Simulation summary

- LaBiCu<sub>2</sub>O<sub>4</sub> (space group P-3m1): r2SCAN volume 18 Å³/atom
- ThMn<sub>2</sub>Si<sub>2</sub> (space group I4/mmm), ++− spin pattern: r2SCAN magnetization M 0.3 μB per atom
- Ti<sub>2</sub>PdS<sub>6</sub> (space group P-1): HSE06+D3 theoretical energy gap 1.1 eV
- Cd<sub>4</sub>Hf<sub>3</sub>SnO<sub>12</sub> (space group P-1), +1.5% strain applied along the [001] axis: PBEsol volume 12 Å³/atom
- CaCoIn<sub>2</sub> (space group Cmcm): SevenNet-l3i5 (machine-learned potential) volume 22 Å³/atom
- CsNiO2 (space group Cmcm), spins ferromagnetic: MS1 magnetization M 0.2 μB per atom
- LaZnGe (space group P6<sub>3</sub>/mmc), with the lattice vectors of CaZnGe: r2SCAN D(E) averaged from about 0.2 eV below to about 0.2 eV above E<sub>F</sub> 0.757 states/eV per atom, shear modulus (VRH average) 62.76 GPa, Hill-averaged Young's modulus 155.5 GPa, elastic stiffness c11 201.5 GPa, elastic stiffness c12 48.37 GPa, elastic stiffness c13 71.61 GPa
- xenon (space group R-3m), at p = 4 GPa: r2SCAN+rVV10 volume 42 Å³/atom